Calculated properties

Calculations on C substituting for O in MgO (charge +4, C3v symmetry) with HSE06 at r2SCAN's lattice yield an average distance between the defect C atom and 3 neighboring O atoms of 1.450 Å.